Q: What does r2SCAN give for NaLa2VO6 (sodium lanthanum vanadium oxide) [#14] (non-spin-polarized)?
A: The formation energy is -3.12 eV/atom.

Q: What does r2SCAN give for CrHfN2 [I41/amd]?
A: The formation energy is -1.35 eV/atom.

Task: estimate the r2SCAN result for VCoH [Pmma].
Answer: crystal density 7.17 g/cm3, E_hull (compound itself excluded from the hull) 58 meV atom⁻¹, cohesive energy 4.05 eV/atom and density of states at the Fermi energy 0.51 per eV per atom

Task: estimate the r2SCAN+U+rVV10 result for MgMnF4 (magnesium manganese fluoride) [#109].
Answer: crystal density 3.62 g/cm3 and E_hull (compound itself excluded from the hull) 12 meV atom⁻¹

Task: estimate the PBE result for CsCu2F6 (cesium copper fluoride) [#141].
Answer: atomic volume 15.6 A^3/atom

Task: estimate the r2SCAN linear response result for K4FeTe3O12 [#166] (transition: Néel).
Answer: T_N^MFA (linear response) 134 K, Weiss temperature from linear-response exchange parameters -350 K, width of the magnon spectrum calculated by linear response 24 meV and spin-wave speed c from linear-response exchange parameters 9.2 km s⁻¹

Q: What does r2SCAN give for Li2PdAs2 [P21/c]?
A: The calculated minimum direct band gap is 0.63 eV.

Q: What does r2SCAN, on the structure from HSEsol, of the electrons alone, at long wavelengths give for ZnBe2Pt2S5 (zinc beryllium platinum sulfide) [#119]?
A: The refractive index from the r2SCAN meta-GGA is 2.750 and the r2SCAN birefringence is 0.015.

Task: estimate the r2SCAN result for Hf2ReB6 [P6/mmm].
Answer: compression modulus 278 GPa

Task: estimate the HSE06 result for Cs2CuTaS4 (cesium copper tantalum sulfide) [#70].
Answer: net spin moment 0.00 μB/atom

Q: What does r2SCAN give for AgFeO(SO4) [#15]?
A: The formation energy is -1.26 eV/atom.

Task: estimate the r2SCAN result for lanthanum tungsten nitride [#20].
Answer: net spin moment 0.00 μB/atom

Task: estimate the r2SCAN+rVV10 result for Cs2AuICl6 [#14].
Answer: formation energy -1.27 eV/atom

Q: What does rev-vdW-DF2 give for MgCl2·H2O [#31]?
A: The calculated minimum direct band gap is 5.15 eV.

Q: What does PBEsol+DMFT at 600 K give for Pb2MnTeO6 [Fm-3m]?
A: The relative DMFT spectral weight of the magnetic ions at the poorer gap edge (taken as 0 for no gap or a gap set by a wide band) is 1 % and the DMFT lasting moment m averaged over the Mn sites is 4.8 μB.

Q: What does G0W0 from r2SCAN give for dicopper trioxide [#167] (start: r²SCAN)?
A: The G0W0 quasiparticle band gap (r2SCAN starting point) is 1.04 eV, the spin-conserving Eg^dir (G0W0/r²SCAN) is 1.09 eV, the spin splitting of the conduction band edge (r2SCAN+G0W0) is 0.00 eV and the quasiparticle spin splitting of the VB edge in r²SCAN-based G_0W_0 is 0.00 eV.

Q: What does optB86b-vdW give for cesium strontium bromide [#127]?
A: The formation energy is -2.08 eV/atom.

Q: What does r2SCAN give for Li2HfV2O5 (lithium hafnium vanadium oxide) [#15]?
A: The net spin moment is 0.00 μB/atom.

Q: What does optB86b-vdW give for PbIF [P4/nmm]?
A: The formation energy is -1.56 eV/atom.

Task: estimate the r2SCAN+rVV10 result for BaSrI3 [P3m1].
Answer: formation energy -1.81 eV/atom

Task: estimate the PBEsol result for Pr2MgO4 (praseodymium magnesium oxide) [#64] (remark: 4f moments left out).
Answer: net spin moment 0.00 μB/atom

Q: What does r2SCAN+rVV10 give for LiThI4 (lithium thorium iodide) [#2]?
A: The atomic volume is 36.1 A^3/atom.

Q: What does r2SCAN with spin-orbit coupling in second variation give for KOsCl6 (potassium osmium chloride) [#216]?
A: The magnetocrystalline anisotropy constant K (r2SCAN) is 0.65 MJ/m³, the magnetic anisotropy energy (MAE) per magnetic atom calculated with the r²SCAN functional is 0.917 meV and the r2SCAN m_orb at the site with the largest local moment is -0.055 μB.

Q: What does r2SCAN give for Ta4V2Ni3Si3 (tantalum vanadium nickel silicide) [#6]?
A: The atomic volume is 13.6 A^3/atom.